Simulation summary

Calculations on CdHfS3 (cadmium hafnium sulfide) (R-3, No. 148) with DFT (r2SCAN) yield a magnetization M of 0.00 μB/atom. With r²SCAN+rVV10, we obtain for Li2ScZrSb8O15N (C2, No. 5) a magnetization M of 0.00 μB/atom.